With PBEsol ΔSCF on r2SCAN+rVV10 geometries, we obtain for a surface Ru atom (bonded to 9 Ru, and to 2 C of the adsorbate; 0.1 Å above the adsorbate-free surface's top heavy atom; one of 2 alike) beside intact adsorbed HfCp2Cl2 on Ru(0001) (clean surface) (coverage = 0.99/nm2) (remark: its lab check passed, but had no case like this; partly dissociated, with a bond stretched by over 18%) a Ru 3d5/2 binding energy (referenced to the Fermi level, calibrated to one measured line) of 279.75 eV and a ruthenium 3d5/2 core-electron binding energy shift (ΔCEBE) from the same level in the substrate of -0.25 eV.